AgBC4N4 in P-43m, Cr substituting for Ag, 1 in 4
functional: PBEsol
net spin moment of the cell: 5 μB
largest spin moment on one atom: 3.172 μB

Zn2Ga3Al6 in R-3m
functional: r²SCAN
lattice constant a: 2.878 Å
lattice constant c: 73.63 Å

Sc3O (11-20) surface in P6322, 13.9 Å slab
functional: HSE12s
remark: doubtful: it includes the strain energy of another functional's geometry
surface energy: 1.50 J/m²

Ca2Ni2Ge (100) surface in C2/c, 8.9 Å slab
functional: LDA
remark: doubtful
density of states within about 0.2 eV of the Fermi level: 0.624 states/eV per atom

B2PSb in R3m, neutral Sb vacancy (V_Sb) (site 1 of 2), 32-atom supercell
functional: r²SCAN
computed widest gap near the Fermi level: 0.213 eV
computed gap between filled and empty levels: 0.213 eV

orthorhombic copper cadmium germanium selenide
functional: PBEsol+D3(BJ)
remark: doubtful: it includes the strain energy of another functional's geometry
formation energy: -0.22 eV per atom

La2YSc (11-20) surface in R3m, 3.5 Å slab
functional: r²SCAN
mean distance to the nearest neighbour: 3.328 Å
distance between the film's outermost nuclei: 2.387 Å
shortest distance between two atoms: 3.185 Å

TiTe4 in P4/mcc
functional: PBEsol
volume: 27.7 Å³ per atom

Ca4GeTe4S in I4
functional: HSE06
density: 4.255 g/cm³
mean distance to the nearest neighbour: 2.878 Å
lattice constant a: 9.782 Å
lattice constant c: 6.324 Å
mean distance from S to its nearest neighbour: 2.418 Å
mean distance from Te to its nearest neighbour: 3.038 Å

CaZnIn in P31m, Ag replacing Zn (Ag_Zn), 1 of 9 replaced
functional: PBEsol
density of states within about 0.4 eV of the Fermi level: 0.594 states/eV per atom

NaLi2AgI4 in I-42m
functional: PET-MAD-S 1.6+D3(BJ) (machine-learned potential)
lowest optical phonon at the zone centre (negative if imaginary): 27.49 cm⁻¹

neptunium trihydride (NpH3) in P-3m1
functional: r²SCAN
density of states within about 0.4 eV of the Fermi level: 0.362 states/eV per atom
largest spin moment on one atom: 3.533 μB

VIr8Ni2 in C2/m
functional: vdW-DF2
density of states within about 0.4 eV of the Fermi level: 1.008 states/eV per atom

WIr3 in Pm-3m, Ta replacing W (Ta_W), 1 of 8 replaced
functional: r²SCAN
lattice constant a: 3.881 Å
mean distance from the doped site to its 12 nearest neighbours: 2.765 Å
change in volume per atom: 0.287 %

Ba3SrTa2O9 in P-3m1, Cs substituting for Ba (12-fold site), 16.7% Cs
functional: r2SCAN+D3(BJ)
net spin moment of the cell: 1 μB
largest spin moment on one atom: 0.110 μB

Ti2WCuAl8 in Amm2, Ga replacing Al (Ga_Al) (next to 8 Al, 1 Cu, 2 Ti and 1 W), 1 of 24 replaced
functional: SOGGA11
remark: doubtful: it includes the strain energy of another functional's geometry
substitution energy: 0.15 eV